Simulation summary

Crystal  Space group  Method  Result
L12 Pd₃Au  No. 221  r²SCAN  lattice constant a 3.962 angstrom; density 13.78 g/cm3; mean nearest-neighbour distance 2.802 angstrom; d_min(Au–any atom) 2.802 angstrom
tetragonal Cd₃Pt₄Zn  No. 139  PET-OMAD-S (machine-learned potential)  lowest q = 0 optical phonon frequency ν_opt (minus sign if imaginary) 68.63 1/cm